{"formula": "CuHg", "sg": "Pm-3m", "xc": "r²SCAN+rVV10", "net magnetic moment [μB/atom]": 0.0}
{"formula": "intermetallic Fe2Co3Sn", "sg": "No. 129", "xc": "r2SCAN", "net magnetic moment [μB/atom]": 1.8}
{"formula": "scandium indium nitride ScInN", "sg": "No. 129", "xc": "r²SCAN+rVV10", "net magnetic moment [μB/atom]": 0.0}
{"formula": "lanthanum scandium oxide La3ScO6", "sg": "No. 148", "xc": "r2SCAN", "net magnetic moment [μB/atom]": 0.0}
{"formula": "intermetallic MgCo", "sg": "No. 227", "xc": "r2SCAN", "net magnetic moment [μB/atom]": 0.8}
{"formula": "GeWO5", "sg": "No. 26", "xc": "r2SCAN", "net magnetic moment [μB/atom]": 0.0}
{"formula": "nickel gallium aluminum sulfide Ni2GaAlS5", "sg": "No. 12", "xc": "r²SCAN+rVV10", "net magnetic moment [μB/atom]": 0.0}
{"formula": "copper(II) oxide", "sg": "No. 57", "xc": "r²SCAN+U", "net magnetic moment [μB/atom]": 0.0}
{"formula": "Sn2ZnAgTa2TiGe", "sg": "No. 75", "xc": "r2SCAN", "net magnetic moment [μB/atom]": 0.0}
{"formula": "manganese gold sulfide Mn2AuS3", "sg": "No. 72", "xc": "r2SCAN", "net magnetic moment [μB/atom]": 0.0}
{"formula": "TaBF8", "sg": "P-1", "xc": "r²SCAN+rVV10", "net magnetic moment [μB/atom]": 0.0}
{"formula": "sodium mercury oxide Na2HgO2", "sg": "No. 139", "xc": "r2SCAN", "net magnetic moment [μB/atom]": 0.0}
{"formula": "zinc aluminum oxide Zn2Al2O5", "sg": "No. 12", "xc": "r2SCAN", "net magnetic moment [μB/atom]": 0.0}
{"formula": "intermetallic Ce2Co3Al", "sg": "No. 166", "xc": "r2SCAN", "remark": "the magnetic order is undecided", "net magnetic moment [μB/atom]": 0.0}
{"formula": "ZnPtS2", "sg": "P42/mmc", "xc": "r²SCAN+rVV10", "net magnetic moment [μB/atom]": 0.0}
{"formula": "barium ruthenium zinc antimonide Ba2Ru2ZnSb4", "sg": "No. 99", "xc": "r2SCAN", "net magnetic moment [μB/atom]": 0.0}
{"formula": "yttrium cobalt titanium nitride YCo3Ti2N4", "sg": "No. 12", "xc": "r2SCAN", "remark": "the magnetic order is undecided", "net magnetic moment [μB/atom]": 0.5}
{"formula": "magnesium molybdenum nitride MgMo2N4", "sg": "No. 194", "xc": "r2SCAN", "net magnetic moment [μB/atom]": 0.0}
{"formula": "intermetallic FeCo4Pt", "sg": "No. 174", "xc": "r2SCAN", "net magnetic moment [μB/atom]": 1.7}
{"formula": "NbO-type tungsten mononitride", "xc": "r2SCAN", "net magnetic moment [μB/atom]": 0.0}
{"formula": "Zr3TaMoTc3C4", "sg": "P4mm", "xc": "r2SCAN", "net magnetic moment [μB/atom]": 0.0}
{"formula": "manganese aluminum silicide Mn2AlSi", "sg": "No. 139", "xc": "r2SCAN", "net magnetic moment [μB/atom]": 0.0}
{"formula": "VOSe", "sg": "C2/m", "xc": "r²SCAN+rVV10", "remark": "the magnetic order is undecided", "net magnetic moment [μB/atom]": 0.4}
{"formula": "manganese chromium telluride Mn3CrTe6", "sg": "No. 163", "xc": "r2SCAN", "net magnetic moment [μB/atom]": 1.5}